- (001) In2BiTe surface (Cmcm), 6.1 Å slab: r2SCAN+D4 vacuum work function 4.59 eV
- (010) VAu surface (P2_1/m), 6.9 Å slab: MACE-MPA-0 (machine-learned potential) (remark: doubtful) surface formation energy 1.22 J/m2
- half-Heusler VRuSb: r2SCAN+rVV10 formation enthalpy -0.31 eV/atom
- K2HgCl4 (C2/m), (001) surface, 20.6 Å film: HSE06 surface formation energy 0.10 J/m2
- Ta3Ru2Al (P4/mmm), neutral V_{Ta} defect (next to 4 Al, 4 Ru and 4 Ta), 24-atom cell, chemical potentials of the pure elements: PBEsol formation energy 2.19 eV
- Mg2HfPt3 (P-3m1): PBEsol formation enthalpy -0.91 eV/atom
- Ti3N (R-3c), Sn_{Ti} defect, substituted fraction x = 1/24: PBEsol average DOS within approximately ±0.4 eV of the Fermi level 0.782 states/eV per atom
- W4Ag (I4/m), Cd_{Ag} defect, substituted fraction x = 1/5: HSE06 average DOS within approximately ±0.4 eV of the Fermi level 0.563 states/eV per atom
- GaAl3PAs3 (P3m1), neutral Al vacancy (next to 4 As), 32-atom cell: SCAN0 (remark: doubtful: a hybrid seldom loses a moment, so this one has probably kept a false state from its start) calculated largest energy gap near the Fermi level 1.612 eV, calculated highest occupied to lowest unoccupied eigenvalue gap 0.000 eV, total spin moment m_s of the cell 0.000 μ_B, largest on-site spin moment 0.000 μ_B
- SnGeSi4 (I-4m2), (100) surface, 8.0 Å film, hydrogen-capped: PBEsol E_vac − E_VBM 4.43 eV
- (010) SrMg5In6 surface (Cmmm), 14.2 Å slab: HSE06 vacuum work function 3.79 eV
- Cd5Zn5S8Te2 (P1), Sb_{Cd} defect (site 5 of 5), substituted fraction x = 1/10: r²SCAN cell length a 4.092 angstrom, lattice constant b 8.208 angstrom, c lattice constant 14.74 angstrom, doped-site bond distance d_avg, averaged over the 4 nearest neighbours 2.759 angstrom, atomic volume change ΔΩ/Ω_0 0.936 %
- HfZrCoSi2 (C2/m), neutral C_{i} defect, calculated in a cell of 30 atoms: r²SCAN average DOS within approximately ±0.4 eV of the Fermi level 0.511 states/eV per atom
- Nb5V (C2/m): OFR2 average DOS within approximately ±0.2 eV of the Fermi level 1.572 states/eV per atom
- Ba2Sr2SnS5 (Cm): PET-OMat-S (machine-learned potential) (remark: doubtful: the cell and its end members may not have kept one structure) ΔE_mix vs. I4/m Sr4SnS5 and I4/m Ba4SnS5 10.89 meV/atom
- H2MnAsO5 (C2/c), neutral V_{O} defect (next to 1 As and 1 Mn), calculated in a cell of 36 atoms: r2SCAN+rVV10 (remark: not the ground state) total spin moment m_s of the cell 16 μ_B, largest on-site spin moment 3.453 μ_B
- Sc2Co2Zn, (100) film, around 10 Å in thickness, indices relative to the ordered structure's axes, outermost Co exchanged for Ni: vdW-DF-cx average DOS within approximately ±0.2 eV of the Fermi level 0.805 states/eV per atom
- Zn5Se4Te (Cm), Fe substituting for Zn (next to 3 Se and 1 Te), 1 in 15: r²SCAN cell length a 7.038 angstrom, lattice constant b 20.38 angstrom, c lattice constant 4.078 angstrom, doped-site bond distance d_avg, averaged over the 4 nearest neighbours 2.504 angstrom, atomic volume change ΔΩ/Ω_0 0.067 %
- Mo3VS7Te (Pm), Br substituting for S (site 7 of 7), 1 in 14: r2SCAN+D3(BJ)-ATM average DOS within approximately ±0.4 eV of the Fermi level 0.224 states/eV per atom
- In2Ga5Sb7 (I-4m2), Al substituting for Ga (site 2 of 3), 1 in 10: PBEsol substitution energy 0.02 eV
- Mg4Rh2AuCu (R-3m): HSE06 average DOS within approximately ±0.4 eV of the Fermi level 0.314 states/eV per atom
- NbRh (P2/m), (001) surface, 4.5 Å film: HSE06 vacuum work function 4.49 eV
- (100) In2Ga2BAs5 surface (I-4m2), 7.9 Å slab: LDA E_vac − E_VBM 4.70 eV
- Sb5Se8 (F-43m): PBEsol compression modulus 31 GPa
- Mo2GaC, (10-10) film, t ≈ 8 Å, outermost Ga atoms replaced with Sn: HSE06 average DOS within approximately ±0.2 eV of the Fermi level 0.416 states/eV per atom
- Cr2GaC MAX phase (P63/mmc), Mg substituting for Ga, 1 in 8: PBEsol cell length a 2.831 angstrom, c lattice constant 12.49 angstrom, doped-site bond distance d_avg, averaged over the 12 nearest neighbours 2.769 angstrom, atomic volume change ΔΩ/Ω_0 0.847 %
- TiCrCl6, sheet: HSE06 net magnetization 0.50 μ_B/atom
- (001) FeB-type LaSi surface, 12.0 Å slab: r²SCAN vacuum work function 3.15 eV
- ScCoGe (P-62m), (10-10) surface, 16.5 Å film: PBEsol mean NN distance 2.500 angstrom, height difference between the highest and lowest nuclei in the film 15.40 angstrom, shortest nearest-neighbor distance 2.345 angstrom
- (100) MgCd2Hg2Se5 surface (I-4m2), 4.3 Å slab: WC surface formation energy 0.30 J/m2
- (110) Zr2TaRh surface (P4/mmm), 4.6 Å slab: r²SCAN mean NN distance 2.685 angstrom, height difference between the highest and lowest nuclei in the film 2.533 angstrom, shortest nearest-neighbor distance 2.662 angstrom
- (100) RhCu2In surface (I-4m2), 5.8 Å slab: r2SCAN+SOC average DOS within approximately ±0.2 eV of the Fermi level 0.351 states/eV per atom